Calculated properties

crystal, case, theory, remark, apparent activation energy relative to the gas-phase reactant [eV]
"bond-breaking step CO2* → CO* + O* on carbon-precovered molybdenum (110), 5.3 C nm⁻²", supercell area of 1.12 nm², optB88-vdW//rev-vdW-DF2, the same calculation in rev-vdW-DF2 missed its lab check on clean surfaces' barriers; the layer has a lower arrangement that the search missed; the surface itself rearranges; any barrier to entering the layer is left out, -1.76